Calculated properties

## β-Ga$_{2}$O$_{3}$:Mo (C2/m) with [Mo] = 1.6×10²¹ cm⁻³ (4.17% of the Ga sites), r2SCAN cell dimensions of the dopant-free crystal, periodic neutral dopants on 6-coordinate sites with O ligands, spin-orbit effects excluded
DFT (r2SCAN) results
remark: not checked against measurements
mean energy of the minority-spin Mo d level in the conduction band (above the valence band edge): 5.54 eV
bottom of the minority-spin Mo d level in the conduction band (above the valence band edge): 5.21 eV
top of the minority-spin Mo d level in the conduction band (above the valence band edge): 5.85 eV
fractional occupation of the conduction-band Mo d level in the minority spin channel: 0.0 %
share on Mo of the minority-spin Mo d level in the conduction band: 70 %